First-principles data

When TiNbWCo9 (Amm2) is calculated with MS1, the density of states within about 0.4 eV of the Fermi energy is 0.614 states/eV per atom.

When a (010) slab of ZnBi2O4 (C2/m) (thickness t = 3.4 Å) is calculated with HSE12s+SOC, the theoretical minimum direct band gap is 3.450 eV.

When a (100) film of BaRuIrAs2 (≈8-Å-thick layer) is calculated with DFT (PBEsol), the WF is 3.9 eV.

When a Se atom occupying a Mo lattice site (site 2 of 2) in α-NiMoO4 (C2/m) (1 out of 4) is calculated with PBEsol+DMFT, the largest long-lived d-shell local moment in the paramagnetic state is 1.848 μ_B and the largest instantaneous d-shell magnetic moment is 1.897 μ_B.

We ran r2SCAN+D3(BJ) on a Li atom occupying a Mg lattice site in ordered Mg0.5Zn1.5SiO4 (Imm2) (1 out of 4) and found that its energy of substitution is 2.8 eV.

We ran DD-RSH-CAM on a Br atom occupying an O lattice site (3-fold site) in BaNiSe2O8 (R-3) (1 out of 32) and found that its theoretical HOMO-LUMO gap is 3.234 eV, its net spin magnetic moment per cell is 9 μ_B and its max. atomic spin moment m_s is 1.869 μ_B.

We ran r2SCAN meta-GGA on a (001) slab of Co2Pt3Ni4 (C2/m) (thickness t = 11.1 Å) and found that its magnetic moment is 0.9 Bohr magnetons per atom.

We ran TASK on a (110) slab of half-Heusler ThRhSb (thickness t = 4.7 Å) and found that its conduction band minimum below the vacuum level is 2.1 eV.